First-principles data

DFT-HSE06 run on CaHgI2 (R-3m), (11-20) surface, 6.6 Å film finished: electron affinity = 2.1 eV
MGGAC run on Pb3S2Se (P2_1/m), (100) surface, 14.6 Å film finished: electron affinity = 3.9 eV
DFT-r2SCAN run on YTaN2O (Pnma), (100) surface, 11.4 Å film finished: electron affinity = 3.2 eV
DFT-PBEsol run on Cs2CuAuBr6 (I4/mmm), (100) surface, 7.5 Å film finished: electron affinity = 5.0 eV
rev-vdW-DF2 run on HfSn2Se6 (P-31m), sheet, 1 layer finished: electron affinity = 6.0 eV
r2SCAN+rVV10 run on Mo2S3Te (Pmc2_1), 2D form, 2 layers (remark: doubtful) finished: electron affinity = 5.6 eV
HSE12s run on imiterite (Ag2HgS2), (010) surface, 11.8 Å film finished: electron affinity = 4.3 eV
DFT-HSE06 run on lanthanum niobium oxide (LaNb2O6) (C2/m), (110) surface, 14.7 Å film finished: electron affinity = 2.6 eV